First-principles data

We ran r2SCAN+D3(BJ) on a free-standing 2D crystal of monoclinic SbSe₂ (C2/m, #12) (1 monolayer) and found that its CBM depth below vacuum is 3.90 eV.